At the r²SCAN level, B(Se) in ordered Mg0.125Zn0.875Se (F-43m, #216) (site 16e of an ordered alloy, 4 Zn neighbours, ⟨d⟩ = 2.47 Å) shows a nearest-neighbor B-Se distance (charge state +3) of 2.00 angstrom, a B displacement from the ideal lattice site, charge state +3 of 2.46 angstrom, a nearest-neighbor B-Zn distance (charge state 0) of 2.04 angstrom, a B displacement from the ideal lattice site, charge state 0 of 0.54 angstrom, a nearest-neighbor B-Zn distance (charge state -2) of 2.04 angstrom and a B displacement from the ideal lattice site, charge state -2 of 0.03 angstrom.
At the DD-RSH-CAM level, a B dopant on a Zn site in ordered Mg0.25Zn0.75Se (P-43m, No. 215) (alloy with ordered site occupancies) shows a nearest-neighbor B-Se distance (charge state +1) of 2.11 angstrom, a B displacement from the ideal lattice site, charge state +1 of 0.03 angstrom, a nearest-neighbor B-Se distance (charge state -1) of 2.07 angstrom and a B displacement from the ideal lattice site, charge state -1 of 1.26 angstrom.